Calculated properties

[PW91] rock-salt LaAs in Fm-3m, (110) surface, 19.7 Å film: electron work function = 3.42 eV
[GGA-PBE] Ga2Al2P3As in Cm, (010) surface, 9.8 Å film: surface formation energy = 0.77 J/m²
[GGA-PBEsol] TaNbO5 in P21/m, no. 11: lattice constant a = 3.843 angstrom, b = 7.704 angstrom, c = 6.755 angstrom
[GGA-PBE] InGa2N3 in P3m1, no. 156, Pb(In) center (site 2 of 2), substituted fraction x = 1/6 (remark: doubtful): total magnetic moment per cell = 0.125 Bohr magnetons, largest on-site spin moment = 0.033 Bohr magnetons